Cs2VSe3 [Cmcm, No. 63] by r²SCAN => energy of antiparallel relative to parallel spins with identical cell and atomic positions -0.1 meV per magnetic atom, change in E_AFM − EFM per 1% volume expansion 0.00 meV per magnetic atom, ratio of local moment magnitudes in the ferromagnetic state to those in the antiferromagnetic state 1.00, excess volume ΔV/V of the FM configuration over the antiparallel configuration 0.00 %
half-Heusler MgPtSb(110) surface by r²SCAN => surface energy γ 0.99 J m-2
CaTb3Mn4O12 [Pm, No. 6], j: 1.0, double counting: fixed, bands: r2scan, kelvin: 600 by r2SCAN+DMFT at 600 K with J = 1 eV and a fixed double counting, paramagnetic (remark: 4f levels left out; 4f moments left out) => energy gap from paramagnetic DMFT 0.0 eV, largest dynamically screened local magnetic moment along a single axis in the paramagnetic phase (DMFT) 3.70 μB, maximum DMFT instantaneous local moment √⟨m_z²⟩ 3.86 μB
YIr3 [Pm-3m, No. 221] by r²SCAN => density ρ 16.88 g/cm^3, cohesive energy (E_coh) 6.81 eV per atom, density of states at the Fermi level 1.01 per eV per atom
VOF2 [Cc, No. 9] by r2SCAN+U => E_f -2.85 eV per atom
ordered Sr0.8Ca0.2Cl2 [I4/m, No. 87] by the RPA on formation and cohesion (on r2SCAN's orbitals) => RPA-calculated E_form -2.82 eV per atom, RPA cohesive energy 4.11 eV per atom
Zr2TcIn [Fm-3m, No. 225] by r²SCAN => density ρ 8.27 g/cm^3, formation energy ΔEcp relative to the most competing phases 158 meV atom⁻¹, cohesive energy (E_coh) 5.31 eV per atom, density of states at the Fermi level 0.52 per eV per atom
MgZrN2 [I41/amd, No. 141] by r²SCAN => net magnetization 0.00 μB per atom